Simulation summary

Pb2SeO4F2 (C2/c) / r2SCAN shifted to the HSE06 gap / RI at 589 nm (4° from the c axis): 1.96 / refractive index n along [010] at λ = 589 nm: 1.96 / refractive index at 589 nm nearly normal to the bc plane: 2.00
calcium rhodium gallium silicide (CaRh2GaSi) (I4mm) / r²SCAN / incompressibility: 113 GPa
strontium gadolinium copper telluride (SrGdCuTe3) (Cmcm) / r2SCAN+rVV10 / mean Bader atomic volume of strontium: 20.5 Å3 / mean Bader atomic volume of gadolinium: 18.2 Å3 / mean Bader atomic volume of copper: 16.3 Å3 / mean Bader atomic volume of tellurium: 41.1 Å3
intermetallic AuBi2 (Fm-3m) / r2SCAN+rVV10 / 5d-projected local density of states at the Fermi level per eV per gold atom: 0.083 / 6s-projected local density of states at the Fermi level per eV per bismuth atom: 0.024 / 6p-projected local density of states at the Fermi level per eV per bismuth atom: 0.31